{"compound": "Si2CGe", "space_group": "Pmn2_1", "method": "optB88-vdW", "near-Fermi-level density of states (DOS, window half-width ≈ 0.4 eV) [states/eV per atom]": 0.171}
{"compound": "Si3CGe2", "space_group": "Cm", "system": "arsenic incorporated on the germanium sublattice (As_Ge) (site 4 of 4), 12.5% As substitution", "method": "DFT-LDA", "near-Fermi-level density of states (DOS, window half-width ≈ 0.4 eV) [states/eV per atom]": 0.137}